Simulation summary

Q: What does r2SCAN+rVV10 give for CrB-type nickel monoboride?
A: The density is 7.35 g/cm³, the energy above competing phases is 1 meV/atom, the cohesive energy is 5.86 eV/atom and the states at Fermi level is 0.26 per eV per atom.
As measured, it has a density of 7.13 g/cm³ (CrB type).

Task: estimate the PBE result for sodium tetrathiovanadate in P-421c.
Answer: volume 23 Å³ per atom